## SrAlVO5 in C2/c, neutral O-site vacancy (v_O) (4-fold site), 32-atom cell
PBEsol results
net spin moment of the cell: 2 μB
largest spin moment on one atom: 1.062 μB

## LiO2Cl, S on the Cl site (S_Cl) in a sheet, 1 in 8
LDA results
net spin moment of the cell: 1 μB
largest spin moment on one atom: 0.313 μB

## rutile vanadium(IV) oxide, Se on the O site (Se_O), 12.5% Se
HISS results
net spin moment of the cell: 4 μB
largest spin moment on one atom: 1.192 μB

## Ga2GeO5 in Pnnm, W on the Ge site (W_Ge), 1 in 4
r2SCAN results
net spin moment of the cell: 1.944 μB

## Gd2ZnO4 in C2/m, neutral Zn vacancy, 28-atom cell
SOGGA results
net spin moment of the cell: 54 μB
largest spin moment on one atom: 6.762 μB

## ordered AlP0.2Sb0.8 in R3m, Pb on the Al site (Pb_Al) (site 1 of 5), 1 in 20
DD-r²SCANH results
remark: doubtful
net spin moment of the cell: 0.500 μB
largest spin moment on one atom: 0.062 μB

## La2ScAlO6 in P21/c, Ca on the Sc site (Ca_Sc), 1 in 4
HLE16 results
remark: doubtful
net spin moment of the cell: 1.002 μB

## Ga8P5As3 in P3m1, Ge substituting for Ga (site 2 of 8), 1 in 24
OFR2 results
remark: doubtful
net spin moment of the cell: 0.250 μB
largest spin moment on one atom: 0.039 μB

## silicon(IV) selenide in P21/c, Ir on the Si site (Ir_Si) (site 2 of 2), 1 in 8
rVV10 results
remark: doubtful
net spin moment of the cell: 0.124 μB
largest spin moment on one atom: 0.049 μB

## ScInGa2O6 in Cm, N on the O site (N_O) (next to 3 Ga), 1 in 18
PBEsol results
net spin moment of the cell: 1 μB
largest spin moment on one atom: 0.680 μB

## GeBi2Te4 in R-3m, Re on the Bi site (Re_Bi), 1 in 8
optB88-vdW results
net spin moment of the cell: 1.938 μB
largest spin moment on one atom: 1.165 μB

## hexagonal cadmium(II) telluride, Sn on the Te site (Sn_Te), 1 in 18
r2SCAN results
net spin moment of the cell: 2 μB
largest spin moment on one atom: 0.435 μB

## Rb2NiF4 in I4/mmm, neutral Rb-site vacancy (V_Rb), 28-atom cell
HSE06 results
net spin moment of the cell: 1 μB

## calcium metastannate in R-3, Ru on the Sn site (Ru_Sn), 1 in 8
PBEsol results
net spin moment of the cell: 2 μB
largest spin moment on one atom: 1.230 μB

## magnesium aluminium oxide in Cmcm, Ag on the Mg site (Ag_Mg), 1 in 10
MS1 results
net spin moment of the cell: 1 μB
largest spin moment on one atom: 0.466 μB

## TaCoCuAl in F-43m, Mn substituting for Co, 1 in 8
PBEsol results
remark: doubtful: the moment doesn't fit the electron count, so bands are partly filled on this k-mesh
net spin moment of the cell: 1.431 μB
largest spin moment on one atom: 0.436 μB

## Cs3ReO4 in I-42m, Ba on the Cs site (Ba_Cs) (site 1 of 2), 1 in 12
rSCAN results
net spin moment of the cell: 1 μB
largest spin moment on one atom: 0.367 μB

## In5Ga3Te4Se4 in Cm, neutral In-site vacancy (V_In) (site 5 of 5), 48-atom cell
HSE06+D3(BJ) results
remark: doubtful
net spin moment of the cell: 1 μB

## CsMnCrF6 in P312, neutral native Cr interstitial (Cr_i), 27-atom cell
r2SCAN results
net spin moment of the cell: 30 μB
largest spin moment on one atom: 4.604 μB

## manganese aluminum in Pm-3m, Nb on the Al site (Nb_Al), 1 in 16
PBEsol results
remark: doubtful
net spin moment of the cell: 27.66 μB

## Sr2ZnO3 in Immm, N on the O site (N_O) (next to 1 Zn), 1 in 15
r²SCAN+D4 results
net spin moment of the cell: 1 μB
largest spin moment on one atom: 0.680 μB

## TiCoPtAl in R3m, Nb substituting for Ti, 1 in 8
PBEsol results
remark: doubtful
net spin moment of the cell: 0.099 μB
largest spin moment on one atom: 1.234 μB

## K2NiF4-type calcium orthosilicate in I4/mmm, Pd on the Ca site (Pd_Ca), 1 in 10
PBEsol results
net spin moment of the cell: 2 μB
largest spin moment on one atom: 1.100 μB

## Cs2Cd2SPo2 in C2/m, neutral Cd-site vacancy (V_Cd), 28-atom cell
r2SCAN results
remark: doubtful: the moment doesn't fit the electron count, so bands are partly filled on this k-mesh
net spin moment of the cell: 0.668 μB
largest spin moment on one atom: 0.159 μB

## mercury chromite in Fd-3m, In on the Hg site (In_Hg), 1 in 4
GAM results
remark: doubtful: the moment doesn't fit the electron count, so bands are partly filled on this k-mesh
net spin moment of the cell: 24.71 μB
largest spin moment on one atom: 3.106 μB

## K2BaMnV2O8 in P-3m1, neutral antisite Ba on the K sublattice (Ba_K), 28-atom cell
PBEsol results
net spin moment of the cell: 9 μB
largest spin moment on one atom: 4.033 μB

## SrMg2H6 in P4/mmm, neutral H-site vacancy (V_H) (site 1 of 3), 72-atom cell
PBEsol results
net spin moment of the cell: 1 μB
largest spin moment on one atom: 0.024 μB

## YMnGeO5 in P-1, neutral antisite Mn on the Ge sublattice (Mn_Ge), 32-atom cell
r2SCAN results
net spin moment of the cell: 5 μB
largest spin moment on one atom: 3.398 μB

## γ-trigermanium tetranitride in Fd-3m, Re on the Ge site (Re_Ge) (6-fold site), 1 in 12
r2SCAN results
net spin moment of the cell: 3 μB

## Cs2PoI6 in Fm-3m, Ta on the Po site (Ta_Po), 1 in 4
r2SCAN results
net spin moment of the cell: 0.980 μB
largest spin moment on one atom: 0.756 μB

## Ba4SiGe in R-3m, neutral Ba vacancy (next to 3 Ge and 1 Si), 24-atom cell
PBEsol results
remark: doubtful: the moment doesn't fit the electron count, so bands are partly filled on this k-mesh
net spin moment of the cell: 0.654 μB
largest spin moment on one atom: 0.065 μB

## 3R-LaCuO2, W on the La site (W_La), 1 in 8
SOGGA results
net spin moment of the cell: 2.968 μB
largest spin moment on one atom: 2.056 μB